First-principles data

HSE06+D3 predicts that C3H5AuFN in P21/m, no. 11 has a mean first-shell distance at the F site of 1.966 angstrom.